Calculated properties

polar orthorhombic hafnium(IV) oxide in Pca2$_{1}$, yttrium–lanthanum defect pair ($\mathrm{Y_{Hf}}$–$\mathrm{La_{Hf}}$), charge -1, spin 1/2, about C1 symmetry, nucleus: O with 3 Hf at 2.11 to 2.24 Å and 1 La at 2.43 Å, 4.59 Å from the atom with the most spin | DD-PBE0 on HSE06 geometries (remark: this charge is never the stable one; the electron may be partly the host's own) | isotropic ¹⁷O hyperfine coupling a -3.34 MHz | axial ¹⁷O hyperfine coupling b (A∥ = a + 2b) -2.72 MHz | quadrupole coupling eQVzz/h of ¹⁷O -1.60 MHz | net spin on the atom (in its Voronoi cell) 0.015 electrons